First-principles data

r2SCAN predicts that YAu2 (I4/mmm, No. 139) has a G-modulus of 39 GPa and a tensile modulus of 105 GPa.

r2SCAN gives LaCoN (P4_2/mmc, No. 131) a G-modulus of 56 GPa and a tensile modulus of 147 GPa.

r2SCAN gives U2Fe2C3 (C2/m, No. 12) a G-modulus of 112 GPa and a tensile modulus of 264 GPa.

r²SCAN+rVV10 gives SnSeS (P-3m1) a G-modulus of 21 GPa and a tensile modulus of 53 GPa.

r²SCAN+U gives K4ZnMnV4O14 (P4_2/m, No. 84) a G-modulus of 17 GPa and a tensile modulus of 43 GPa.

r2SCAN predicts that Mg2Ga4Sn (I4/mmm, No. 139) has a G-modulus of 21 GPa and a tensile modulus of 56 GPa.

r²SCAN+rVV10 gives Cd4BeSe5 (I-4, No. 82) a G-modulus of 19 GPa and a tensile modulus of 53 GPa.

PBEsol predicts that ThB2N (R-3m, No. 166) has a G-modulus of 131 GPa and a tensile modulus of 323 GPa.

r2SCAN gives Ba3CaPd3Si20 (Pm-3n, No. 223) a G-modulus of 32 GPa and a tensile modulus of 85 GPa.

r2SCAN predicts that LiScPb (F-43m, No. 216) has a G-modulus of 24 GPa and a tensile modulus of 60 GPa.

r2SCAN predicts that In5ON4 (P-3m1) has a G-modulus of 43 GPa and a tensile modulus of 115 GPa.

r²SCAN+U predicts that NiCr2O7 (nickel dichromate) (P-1, No. 2) has a G-modulus of 20 GPa and a tensile modulus of 40 GPa.